crystal & symmetry & system & method & remark & result \\
\hline
Pb4HgS3Se2 & I4mm & - & TASK & - & DOS near EF (about ±0.2 eV) 0.034 states/eV per atom \\
TaOsP & P-62m & - & r²SCAN+rVV10 & - & DOS near EF (about ±0.2 eV) 0.730 states/eV per atom \\
anti-rutile dititanium nitride & - & - & PBEsol & - & DOS near EF (about ±0.2 eV) 0.478 states/eV per atom; ħω_p (directional average) 3.945 eV; basal-plane Drude plasma energy ħω_p 3.243 eV; intraband plasma energy for polarisation parallel to the c axis 5.065 eV; ρ × λ (directional average) 12.43 10⁻¹⁶ Ω m²; product of resistivity and electron mean free path in the ab plane 18.77 10⁻¹⁶ Ω m² \\
Tl2O2ClI & Pmm2 & +1.2% biaxial strain in the (001) plane & rVV10 & - & DOS near EF (about ±0.2 eV) 0.196 states/eV per atom; strain energy 2.040 meV atom⁻¹; average in-plane stress (tensile positive) 1.106 GPa \\
Pd2InAl & P4/mmm & - & LDA & - & DOS near EF (about ±0.2 eV) 0.322 states/eV per atom \\
Nb3WSn2 & Amm2 & - & optB88-vdW & - & DOS near EF (about ±0.2 eV) 0.535 states/eV per atom \\
PtPdNi4 & F-43m & on the lattice of MnPdNi4 & HSE06 & - & DOS near EF (about ±0.2 eV) 0.409 states/eV per atom; spin polarisation near the Fermi level -53.68 %; maximum atom-resolved spin moment 0.893 μ_B \\
HfZr2TiN2 & Pm & - & PBEsol & - & DOS near EF (about ±0.2 eV) 0.484 states/eV per atom; G_VRH 102.2 GPa; isotropic Young's modulus in the Voigt–Reuss–Hill (VRH) scheme 261.3 GPa; ħω_p (directional average) 3.708 eV; ρ × λ (directional average) 15.01 10⁻¹⁶ Ω m²; polycrystalline Poisson's ratio ν (Hill average) 0.279 \\
V2PdN & P6_3/mmc & - & MS2 & - & DOS near EF (about ±0.2 eV) 0.612 states/eV per atom \\
Hf2Ti3Pt & R-3m & - & MS-B86bl & - & DOS near EF (about ±0.2 eV) 1.240 states/eV per atom \\
LaMn2O6 & P-31m & - & BEEF-vdW & - & DOS near EF (about ±0.2 eV) 0.517 states/eV per atom; spin polarisation near the Fermi level 100 %; maximum atom-resolved spin moment 2.449 μ_B \\
WZr2S3Se3 & P3m1 & - & GFN1-xTB (tight binding) & doubtful: it relaxed to a cell whose proportions differ from the given one's by over 8% & DOS near EF (about ±0.2 eV) 0.311 states/eV per atom \\
ScZnAu4 & Cmmm & - & PBEsol & - & DOS near EF (about ±0.2 eV) 0.465 states/eV per atom; ħω_p (directional average) 5.662 eV; ρ × λ (directional average) 11.29 10⁻¹⁶ Ω m² \\
LaNiAs & I4_1md & - & MS-PBEl & - & DOS near EF (about ±0.2 eV) 0.515 states/eV per atom \\
TaVNbRu & P4mm & in the TaVMoRu lattice & HSE06 & - & DOS near EF (about ±0.2 eV) 0.405 states/eV per atom; ⟨vF⟩ 5.753 10⁵ m/s \\
Ta4Ru3 & P6/mmm & - & HSE12s+SOC & - & DOS near EF (about ±0.2 eV) 0.961 states/eV per atom \\